Calculated properties

Within DFT (r2SCAN), CuSrO4 (space group P-1) is found to have a V/N of 13 Å³ per atom.
The (110) face of full-Heusler SnNi2Nb (d_slab = 8.7 Å) was studied in DFT (LDA), where its DOS within ~0.2 eV of EF equals 0.599 states/eV per atom.
Al2Ta3C (space group P4_132) was studied in DFT (r2SCAN), where its a-axis lattice constant equals 7.059 angstrom.
A neutral vacant I site in a sheet of Sc2S2BrI (36-atom supercell, elemental reference states) was studied in MACE-MPA-0 (machine-learned potential), where its formation energy E_f equals 1.9 eV.
Within DFT (r2SCAN), the (10-10) face of In2Ag3La (space group P6_3/mmc) (d_slab = 12.4 Å) is found to have an average nearest-neighbor distance of 2.928 angstrom, a film thickness measured between the outermost atomic centers of 11.22 angstrom and a shortest interatomic distance d_min of 2.831 angstrom.
The (101) face of AgAu4Mn (space group P4/mmm) (d_slab = 9.4 Å) was studied in DFT-PBEsol (remark: not the ground state; doubtful), where its DOS within ~0.2 eV of EF equals 0.384 states/eV per atom and its spin polarisation in the vicinity of the Fermi level equals -21.85 %.
AlIn2PSb2 (space group I-4m2) was studied in DFT (r2SCAN), where its E_f equals -0.3 eV/atom.
A neutral N-on-C antisite defect in Ti2Hf4CN5 (space group P3m1) (48-atom simulation cell) was studied in DFT-PBEsol, where its DOS within ~0.4 eV of EF equals 0.311 states/eV per atom.